First-principles data

We ran PBEsol on neutral antisite Si on the Pt sublattice (Si_Pt) in Pt4GaSi in P4/mmm (24 atoms per supercell) and found that its mean density of states in a window of roughly ±0.4 eV centred on E_F is 0.348 states/eV per atom.
We ran PBEsol on Ba5Sr4 in I4/mmm and found that its elastic modulus C33 is 12.98 GPa, its elastic modulus C44 is 12.68 GPa and its Hill-averaged Poisson ratio is 0.260.
When Ta substituting for Nb in YNbSi in P4/nmm (1 in 8) is calculated with r²SCAN, the unit-cell parameter a is 4.015 Å, the lattice parameter c is 7.750 Å, the average distance from the dopant site to its 8 nearest neighbors is 2.780 Å and the ΔV/V (per-atom volumes) is -0.098 %.
We ran r²SCAN on a neutral Pt vacancy in Ca6RhPt in P-31c (32-atom cell) and found that its mean density of states in a window of roughly ±0.4 eV centred on E_F is 0.582 states/eV per atom.
We ran optPBE-vdW on Ga incorporated on the Ge sublattice (Ga_Ge) in TiGeN2O in Cc (site fraction 1/6) (remark: doubtful: the moment doesn't fit the electron count, so bands are partly filled on this k-mesh) and found that its total magnetic moment per cell is 0.830 μB and its largest local spin magnetic moment μ_spin is 0.130 μB.
We ran r²SCAN on NiCN2 (nickel cyanamide) in Cmcm and found that its largest local spin magnetic moment μ_spin is 1.422 μB.
When La2Rh2Pd in Immm is calculated with r²SCAN+SOC, the mean density of states in a window of roughly ±0.2 eV centred on E_F is 0.409 states/eV per atom.
When the (110) facet of AgInSn2 in P4/mmm (9.3 Å slab) is calculated with PBEsol, the specific surface energy is 0.47 J/m².
We ran HSE06 on Ir2BiSbSe2 in P21 and found that its median optical excitation energy is 4.149 eV and its ΔH_mix relative to IrBiSe (P213) and IrSbSe (P213) is 5.967 meV atom⁻¹.
When the (100) surface of Zr2PtGa2 in P4/mbm (16.2 Å film) is calculated with PBEsol, the mean density of states in a window of roughly ±0.2 eV centred on E_F is 0.597 states/eV per atom.
We ran HSE06 on Nb incorporated on the Ti sublattice (Nb_Ti) in Hf3Ti2Sb3 in P63/mcm (dopant: Nb, 12.5%) and found that its mean density of states in a window of roughly ±0.4 eV centred on E_F is 0.607 states/eV per atom.
We ran HSE06 on a neutral Y self-interstitial (Y_i) in YAuO2 in R-3m (pure-element reservoirs, 28-atom supercell) (remark: doubtful: it includes the strain energy of another functional's geometry) and found that its E_f is -0.84 eV.
When neutral antisite Ag on the Au sublattice (Ag_Au) (next to 6 Ag, 4 Au and 2 Ge) in Au6Ag5Ge in Immm (pure-element reservoirs, 36-atom supercell) is calculated with PET-OMAD-S (machine-learned potential), the E_f is 0.05 eV.
When LiSr3IrO6 in R-3c is calculated with HSE06 (remark: doubtful: the cells may differ in a second way, such as a distortion that only some of them made, so their differences needn't come from the stated change), the mean density of states in a window of roughly ±0.4 eV centred on E_F is 0.024 states/eV per atom and the spin polarization ratio near the Fermi energy is -99.40 %.
We ran HSE06 on the (100) facet of ZrPd2Cu in Pmmn (6.8 Å slab) and found that its calculated energy gap is 0.00 eV.
When ScPt4Al3 in R-3m is calculated with MACE-MPA-0 (machine-learned potential), the compression modulus is 149 GPa.
We ran PET-OMat-S (machine-learned potential) on the (10-10) surface of CaAg2Ga in R-3m (6.5 Å film) and found that its specific surface energy is 0.67 J/m².
We ran PBEsol on the (110) surface of Fe3Co3Ni in I4mm (3.5 Å film) and found that its net magnetic moment μ is 2.09 μB per atom.
When Mn substituting for Cr in CrCuAl2 in P4/mmm (1 in 8) is calculated with r²SCAN, the mean density of states in a window of roughly ±0.4 eV centred on E_F is 0.448 states/eV per atom, the spin polarization ratio near the Fermi energy is 11.39 % and the largest local spin magnetic moment μ_spin is 3.179 μB.
When the (111) facet of simple cubic polonium (11.4 Å slab) is calculated with PET-MAD-S 1.6 (machine-learned potential), the specific surface energy is 0.38 J/m².
When the (10-11) facet of Zn2InSb2 in P-3m1 (13.4 Å slab) is calculated with HSEsol, the WF is 4.45 eV.
When Bi substituting for Al in β1-Cu3Al in Fm-3m (1 in 8) is calculated with r²SCAN+SOC, the mean density of states in a window of roughly ±0.4 eV centred on E_F is 0.269 states/eV per atom.
When an isolated sheet of SiTe (silicon monotelluride) in C2 (2 ML) is calculated with HSE06+D3, the ionization potential is 4.48 eV.
When the (100) surface of Y2Pt2Sn in P4/mbm (3.8 Å film) is calculated with PBEsol (remark: doubtful), the mean density of states in a window of roughly ±0.2 eV centred on E_F is 0.606 states/eV per atom.
We ran EAM (force field) on Ti4TaAl5 in P2/m (remark: without LO-TO splitting) and found that its highest Γ-point phonon frequency is 276 1/cm.
We ran HSE06 on the (100) facet of Fe2Pd6Cu in Fmmm (7.8 Å slab) and found that its mean density of states in a window of roughly ±0.2 eV centred on E_F is 0.334 states/eV per atom, its spin polarization ratio near the Fermi energy is -17.09 % and its largest local spin magnetic moment μ_spin is 3.771 μB.
When the (0001) facet of Pd3Se2 in R32 (10.4 Å slab) is calculated with r²SCAN (remark: doubtful: it includes the strain energy of another functional's geometry), the specific surface energy is 1.03 J/m².
We ran HSE12s on the (100) facet of Y2HfGa2 in P4/mbm (10.9 Å slab) and found that its WF is 3.14 eV.
We ran HSE06 on the (110) facet of Pt3Ni7 in Pmm2 (4.2 Å slab) (remark: doubtful: the cells may be in different spin or electronic states, so their differences needn't come from the stated change) and found that its mean density of states in a window of roughly ±0.2 eV centred on E_F is 0.237 states/eV per atom, its spin polarization ratio near the Fermi energy is -16.79 % and its largest local spin magnetic moment μ_spin is 1.452 μB.
We ran LAK on neutral antisite Al on the Ru sublattice (Al_Ru) in RuCuAl3 in I4mm (25 atoms per supercell) and found that its mean density of states in a window of roughly ±0.4 eV centred on E_F is 0.250 states/eV per atom.
When Au substituting for Bi (3-fold site) in laitakarite (Bi4Se3) in R-3m (1 in 16) is calculated with r²SCAN (remark: doubtful: it includes the strain energy of another functional's geometry), the substitution energy is 0.91 eV.
We ran PBEsol on neutral antisite P on the In sublattice (P_In) in InGa3P2Sb2 in P-4m2 (32 atoms per supercell) and found that its calculated E_gap (HOMO-LUMO) is 0.000 eV.